amorphous form of InGaZnO4, Zn atom (bonded to 4 O; 3.42 Å from the defect) at an O vacancy (charge 0; the missing O was bonded to 1 In, 1 Ga and 2 Zn; nearest metals Zn at 1.5 Å, Ga at 2.0 Å, Zn at 2.3 Å, In at 2.9 Å and Ga at 3.3 Å); HSE06 on r²SCAN geometries (remark: such values missed their lab check; a learned potential made the glass; the sign means little, as η is near 1); ⁶⁷Zn quadrupole coupling constant (C_Q) 17.6 MHz
amorphous ternary oxide containing gallium and zinc in a mole ratio of 1 to 1, Zn atom (bonded to 4 O at 1.93 to 2.04 Å), no defects, quench #2; r²SCAN with semicore states (remark: such values missed their lab check; a learned potential made the glass); ⁶⁷Zn quadrupole coupling constant (C_Q) 13.6 MHz
amorphous ternary oxide containing gallium and zinc in a mole ratio of 1 to 5, Zn atom (bonded to 4 O; 3.45 Å from the defect) at an O vacancy holding two H (charge 0; as two H on metals; the missing O was bonded to 4 Zn; nearest metals Zn at 1.7 Å, Zn at 1.8 Å, Zn at 2.8 Å, Zn at 2.9 Å and Zn at 3.7 Å); HSE06 on r²SCAN geometries (remark: such values missed their lab check; a learned potential made the glass; the sign means little, as η is near 1); ⁶⁷Zn quadrupole coupling constant (C_Q) -6.9 MHz